Crystal	Symmetry	Functional	Result
C11H5F4NO	P-1	r2SCAN+rVV10	hull distance 285 meV atom⁻¹; E_coh 5.37 eV per atom; crystallographic density Dx 1.86 g/cm³
Zr3Co2Ga4	C2/m	r2SCAN meta-GGA	main component Vzz of the EFG tensor at Co 3.09 ×10²¹ V/m²; Co-site field-gradient asymmetry parameter 0.74; magnitude of the Co quadrupole coupling constant 31.4 MHz; highest-frequency Co NQR line 6.34 MHz